First-principles data

According to vdW-DF-cx, In4AsPSb2 (space group Cm, No. 8) has an energy of mixing from In2AsSb and In2PSb in the Cm structure of 1.478 meV/atom.